Simulation summary

gaseous Ru(iPr-amd)2 (iPr-amd: N,N'-diisopropylacetamidinato) was studied in r2SCAN-D4//PBE0-D3(BJ), where its energy of the broken-symmetry singlet relative to the triplet equals 30.6 kJ/mol.
Within r2SCAN meta-GGA, shear displacement of 1/3[-12-10] across the (10-11) slip plane in hexagonal rhenium (Re) in P6₃/mmc (remark: not checked against measurements) is found to have a unstable stacking fault energy (also relaxed sideways) of 1205 mJ/m² and a fraction of the slip at the energy's maximum (also relaxed sideways) of 0.5.
Within r2SCAN meta-GGA, an In atom (bonded to 6 O; 2.81 Å from the defect) at interstitial H (charge -1; as H on metal; nearest metals Ga at 1.6 Å, In at 2.5 Å, In at 2.8 Å, In at 3.1 Å and Ga at 3.2 Å) in amorphous InGaZnO₄ (remark: such values missed their lab check, which had only other elements; a learned potential made the glass; usually not the lowest form at this charge) is found to have a quadrupole coupling C_Q of ¹¹⁵In of 171 MHz and a field-gradient asymmetry η of 0.24.
A surface N atom (bonded to 5 Ti, and to Si of the adsorbate; level with the adsorbate-free surface's top heavy atom) beside intact adsorbed SiF4 on TiN(100) (clean surface) (areal coverage of 0.86 per square nanometer) was studied in RPBE ΔSCF on r2SCAN+rVV10 geometries (remark: its lab check passed, but had no case like this), where its core-level N 1s binding energy (from the Fermi level, calibrated to one measured line) equals 397.49 eV and its core-level N 1s binding-energy shift (relative to the substrate's own line) equals 0.27 eV.
Within r2SCAN meta-GGA, vacant O site near the boundary between non-crystalline Al₂O₃ and non-crystalline InGa₃Zn₂O₈ (with the Fermi level at the a-InGa₃Zn₂O₈ VBM and O₂ molecules as reference state, 0.3 Å into a-InGa₃Zn₂O₈ from interface 1, bonds to 1 aluminum, 1 gallium and 1 zinc) (remark: one site in one model; includes a wider rearrangement of the stack; not converged with the cell's size; a lower structure may be missing; not checked against measurements) is found to have a formation energy (charge +2) of 0.02 eV.
Within r2SCAN meta-GGA, wurtzite-structure Al₀.₆₇Sc₀.₃₃N with 33.3% of its cation sites occupied by Ga (single-domain, fully relaxed Sc₁₆Al₁₆Ga₁₆N₄₈ supercell, one special quasi-random structure) (remark: not checked against measurements) is found to have a piezoelectric constant e33 of 1.98 C/m², a piezoelectric constant e31 of -0.61 C/m², a piezoelectric constant e15 of -0.24 C/m² and a piezoelectric constant e31,f of a clamped film of -1.71 C/m².
detachment of CH₃CH(CH₃)NC(CH₃)NC(CH₃)CH₃ from the Cu adatom of Cu(CH₃CH(CH₃)NC(CH₃)NC(CH₃)CH₃)* on Cu(111), with CH₃CH(CH₃)NC(CH₃)NC(CH₃)CH₃ remaining on the surface was studied in optB88-vdW//rev-vdW-DF2 (remark: this method puts whole depositions too far uphill), where its reaction energy (each species adsorbed separately) equals 0.95 eV.
An In atom (bonded to 6 O at 2.05 to 2.24 Å) in amorphous indium gallium oxide with an atomic In:Ga ratio of 1:2 (quenched sample no. 2, free of defects) was studied in r2SCAN with semicore states (remark: such values missed their lab check, which had only other elements; a learned potential made the glass; the sign means little, as η is near 1), where its quadrupole coupling C_Q of ¹¹⁵In equals 196 MHz.
splitting of Ru(C₂H₅)(CO)* into co-products Ru(CO)* and C₂H₅* on the (0001) face of ruthenium was studied in rev-vdW-DF2 (remark: this method puts whole depositions too far uphill), where its reaction energy (each species adsorbed separately) equals 0.20 eV.
Within HSE06 hybrid DFT, an In–vacancy defect pair (In_{Zn}–Va_{Zn}) in zinc oxide (ZnO) (charge 0, spin 1/2, about C1 symmetry, nucleus: O with 4 Zn at 1.96 to 1.98 Å, 3.0 Å from the atom with the most spin) is found to have an isotropic ¹⁷O hyperfine coupling a of -4.35 MHz, an axial ¹⁷O hyperfine coupling b (A∥ = a + 2b) of -5.83 MHz, a quadrupole coupling eQVzz/h of ¹⁷O of -0.47 MHz, a field-gradient asymmetry η of 0.47, a net spin on the atom (in its Voronoi cell) of 0.031 electrons and a net s spin on the atom (in its PAW sphere) of 0.001 electrons.
the aqueous oxidation of the Si-Si bond of Si(SiH3)(PH2)(OH)-SiH3 (a cluster model of silicon with phosphorus) by H2O2 (stepwise oxidative pathway, 1 M etchant, 3 added explicit waters) was studied in ωB97M-V/SMD//B3LYP-D4 (remark: this method missed its lab check; the change with temperature is unreliable), where its Gibbs energy barrier at 80 °C (largest rise from the reactants or any minimum reached first) equals 120.7 kJ/mol and its log10 of the Eyring rate per bond in s⁻¹ (80 °C, 1 mol/L of etchant) equals -5.0.
Within rev-vdW-DF2, acac adsorbed on Si-terminated NiSi2(111) (acac: acetylacetonate) (remark: this method missed its lab check) is found to have a formation energy (against CH4(g), H2O(g) and H2(g)) of 4.03 eV.
Within r2SCAN+rVV10, an O vacancy with added F near the interface of amorphous HfO2 on monolayer WSe2 (2.0 Å from interface 1 on the amorphous HfO₂ side) (remark: one site in one model; the defect moves or rebonds away from this site; includes a wider rearrangement of the stack; a lower structure may be missing; not checked against measurements) is found to have a binding energy (positive if bound) relative to interstitial F 5.5 Å into the amorphous HfO2 (Fermi level at the VBM of monolayer WSe2) of 2.45 eV, a binding energy (positive if bound) relative to interstitial F 5.5 Å into the amorphous HfO2 (Fermi level at mid-gap of monolayer WSe2) of 2.45 eV and a binding energy (positive if bound) relative to interstitial F 5.5 Å into the amorphous HfO2 (Fermi level at the CBM of monolayer WSe2) of 2.45 eV.
An O atom (bonded to 1 In, 1 Ga and 1 Zn; 3.45 Å from the defect) at interstitial H (charge -1; as H on metal; nearest metals Ga at 1.5 Å, Zn at 2.5 Å, In at 2.5 Å, Ga at 3.0 Å and Zn at 3.4 Å) in a-InGaZnO (In:Ga:Zn = 1:3:2) was studied in r2SCAN meta-GGA (remark: not checked against measurements; a learned potential made the glass; usually not the lowest form at this charge; without the cell's charged background, about 0.2 eV higher per unit of positive charge; with the core hole its sign may differ), where its initial-state O 1s binding-energy shift (relative to its element's mean in the defect-free film) equals 0.07 eV and its initial-state O 1s binding-energy shift (relative to the same atom without the defect) equals -0.06 eV.
the aqueous-phase oxidation of SiF₃-GeH₃ (a cluster representing SiGe) at the Si-Ge bond by the HO₂⁻ ion (stepwise oxidative pathway, 1 M etchant, 3 added explicit waters) was studied in PBE0-D3(BJ)/SMD//B3LYP-D4 (remark: this method missed its lab check; ωB97M-V's barriers for Ge and SiGe are far above those from measured etch rates), where its Gibbs energy barrier at 25 °C (largest rise from the reactants or any minimum reached first) equals 26.3 kJ/mol and its log10 of the Eyring rate per bond in s⁻¹ (25 °C, 1 mol/L of etchant) equals 8.2.
Within PBEsol ΔSCF on r2SCAN+rVV10 geometries, an O atom (in C5H13O2Si; bonded to C and Si; one of 2 alike) of the adsorbed product of the step N-H* + Si(nPr)(OMe)3 → N-Si(nPr)(OMe)2* + MeOH on β-Si3N4(0001) with 6.0 NH2 and 6.0 NH per nm² (coverage 0.67 per nm²) (remark: not checked against measurements; the product may have lower forms) is found to have a core-level O 1s binding-energy shift (relative to O bonded to C and Si in gaseous Si(nPr)(OMe)3) of -1.52 eV.
a single H₂O molecule on suspended graphene with one H-terminated nanopore (one six-atom ring missing, one H on each of 6 rim atoms) (at the bottom of the physisorption potential well) was studied in r2SCAN+rVV10, where its largest displacement of an atom of the sheet equals 0.17 Å and its net spin moment equals 0.00 μB.
the gas-phase dissociation Fe(C2Me2)(CO)3⁺ → Fe(C2Me2)(CO)2⁺ + CO (C2Me2: 2-butyne) was studied in ωB97M-V//ωB97X-D3(BJ) (remark: not checked against measurements; far from the other functionals; a ground state's spin is unsure), where its dissociation energy at 0 K equals 0.85 eV.
Within harmonic transition-state theory on rev-vdW-DF2, the reaction Rh(EtCp)* → Rh(cyclo[C(CHCH3)CHCHCHCH])* + H* on Rh(111) (remark: this method missed its lab check on barriers) is found to have a log10 of the forward rate constant in s⁻¹ (200 °C) of 5.4, a log10 of the forward rate constant in s⁻¹ (300 °C) of 6.6, a log10 of the forward rate constant in s⁻¹ (400 °C) of 7.5 and a log10 of the backward rate constant in s⁻¹ (300 °C, per site at unit coverages) of 4.0.
Within HSE06 ΔSCF on r2SCAN+rVV10 geometries, an O atom (in C4H8O; bonded to C, and to Si of the surface) of reacted butanal (inserted into a surface Si-O bond) on a-SiO₂ (4.1 F/nm²) (areal coverage of 0.69 per square nanometer) (remark: not checked against measurements; one small patch, and a learned potential made the glass; the surface is metastable, as it has a lower form; other products may be lower) is found to have a core-level O 1s binding-energy shift (relative to O bonded to C in gaseous butanal) of 0.23 eV.
Within DFT (PBEsol), Ca/O co-substituted wurtzite AlN (4.17% of cation sites Ca, 4.17% of anion sites O) (single-domain, fully relaxed Al₄₆Ca₂N₄₆O₂ supercell, one special quasi-random structure) (remark: not checked against measurements) is found to have a piezoelectric constant e33 of 1.68 C/m², a piezoelectric constant e31 of -0.65 C/m², a piezoelectric constant e15 of -0.36 C/m² and a piezoelectric constant e31,f of a clamped film of -1.23 C/m².
Within rev-vdW-DF2, SiF on Ir(211) (in-plane cell area 1.09 nm²) is found to have a work function (5.5 per nm²) of 6.22 eV, a mean Bader charge per adsorbate (5.5 per nm²) of 0.90 e, a work function (7.3 per nm²) of 6.14 eV, a mean Bader charge per adsorbate (7.3 per nm²) of 0.94 e, a work function (9.1 per nm²) of 6.30 eV and a mean Bader charge per adsorbate (9.1 per nm²) of 0.94 e.
Within HSE06-D3//r2SCAN+rVV10, NMe3 adsorbed on Si0.5Ge0.5(100)-(2×1), with one H on each dimer atom (coverage 0.82 × 10¹⁴ cm⁻², molecular state) (remark: not checked against measurements; one random arrangement of the alloy) is found to have an adsorption energy (negative if bound) of -0.34 eV.
Within binary-encounter-Bethe (BEB) theory on Hartree-Fock orbitals with an ωB97M-V threshold, gaseous OsMe3 (name: trimethylosmium) (remark: not checked against measurements; Hartree-Fock's electronic state may differ from DFT's) is found to have a peak total electron-impact ionization cross section of 16.1 Å² and an electron energy at the peak of the ionization cross section of 70 eV.
A Ca substitutional on Mg (Ca_{Mg}) in magnesium oxide (MgO) (neutral, defect concentration 1 × 10²⁰ cm⁻³) was studied in r2SCAN + T-matrix and Boltzmann transport (remark: this method missed its lab check), where its mean phonon-defect scattering rate (2 THz) equals 0.13 ns⁻¹, its mean phonon-defect scattering rate (3 THz) equals 0.57 ns⁻¹, its mean phonon-defect scattering rate (4 THz) equals 1.8 ns⁻¹, its mean phonon-defect scattering rate (6 THz) equals 17 ns⁻¹, its mean phonon-defect scattering rate (8 THz) equals 71 ns⁻¹ and its mean phonon-defect scattering rate (12 THz) equals 130 ns⁻¹.
polar orthorhombic Hf₀.₅Zr₀.₅O₂ (space group 29) with cation-site Ba at 3.12% and compensating O vacancies on 1.56% of the O sublattice (single-domain (111) epitaxial film at +2% in-plane biaxial strain, single Zr₁₆Hf₁₅BaO₆₃ SQS, 1 ∥ long axis, 3 ∥ polarization defined relative to the fluorite phase) was studied in r2SCAN meta-GGA (remark: not checked against measurements), where its elastic constant C44 equals 80 GPa, its elastic constant C55 equals 58 GPa and its elastic constant C66 equals 96 GPa.
Within RPBE, P substituting for Al at the Σ3 (111)[1-10] symmetric tilt grain boundary in CsCl-type RhAl (one solute atom per 0.61 nm²) (remark: not checked against measurements; the fracture surfaces are metastable) is found to have a Rice-Wang change in the work of separation per solute atom (negative if embrittling) (solute at its most stable site on either fracture surface) of -1.46 eV.
an O vacancy occupied by a single H atom in amorphous In-Ga-Zn-O (In:Ga:Zn = 2:3:1) (charge state +1, H bonded to Ga (1.62 Å) and In (2.42 Å), closest O 2.85 Å away from H) was studied in r2SCAN meta-GGA (remark: a learned potential made the glass; this method's wavenumbers just missed their lab check), where its highest harmonic wavenumber of H equals 1636 cm-1 and its Bader charge of H equals -0.48 e.
Within BEEF-vdW on rev-vdW-DF2 geometries, an ordered monolayer of the amine C4H11N (R-NH2 → RNH2*, R = butyl) on HfO₂(-111) (monoclinic, clean surface) (molecules packed at 2.29 per nm², 1 to a cell) (remark: this kind of calculation missed its lab check; such changes were mostly too negative) is found to have a change in work function on coating (the step in the vacuum level, with no band bending) of -1.40 eV.
Within rev-vdW-DF2 with HSE06 band edges, interstitial Mn in ZrO2 in Pca21 (with the pure elements as reservoirs) (remark: a lower state may be missing; not checked against measurements) is found to have a formation energy with Fermi level in mid gap of 2.33 eV and a most stable charge with Fermi level in mid gap of 2 e.
Within r2SCAN+rVV10, a pseudomorphic Ti overlayer on Pt(110) (2 ML) (remark: the program warned about an electronic state; the slab's magnetism may be an artefact) is found to have a work function of 3.24 eV, a shortest distance from the first layer to substrate Pt of 2.64 Å, a Bader charge per atom of the first layer of 0.88 e, a magnitude of the top layer's Hirshfeld spin moment per atom of 0.06 μB and a top layer's d-band centre relative to the Fermi level of 0.99 eV.
Within HSE06 hybrid DFT, H adsorbed on free-standing monolayer 1T-SnSe₂ (remark: depends on the cell's size; not checked against measurements) is found to have a binding energy of the free neutral atom to the sheet (positive if bound) of 1.49 eV.